First-principles data

At the DD-r2SCAN level, Co_Al in α-Al2O3 (M_tot = 1 μ_B at q = +1, M_tot = 0 μ_B at q = 0) (remark: a lower electronic state was found; such values missed their lab check) shows a relaxation energy (charge +1, from the geometry of charge 0) of 0.91 eV, a Huang Rhys factor (charge +1, from the geometry of charge 0) of 10, an effective phonon energy (charge +1, along the +1/0 configuration coordinate) of 82 meV, a relaxation energy (charge 0, from the geometry of charge +1) of 0.96 eV, a Huang Rhys factor (charge 0, from the geometry of charge +1) of 10 and an effective phonon energy (charge 0, along the +1/0 configuration coordinate) of 85 meV.

At the r2SCAN on r2SCAN+rVV10 geometries level, the reaction Si-H + HBr → Si-Br + H2 of one molecule with one Si-H bond in a-SiCN:H (21 at.% H, Si46N32C26H28) (for one representative 1.5 Å bond, attacked Si with Si–H 1.50 Å and Si–C 1.82, 1.84 and 1.88 Å, leaving H bonded to 1 Si) (remark: not checked against measurements; the glass is a bond-switching model; other bonds change too; this glass's gap and easiest reactions may be those of defects) shows an energy of the molecule beside the bond before it reacts (relative to the free gas and the empty glass) of 1.44 eV.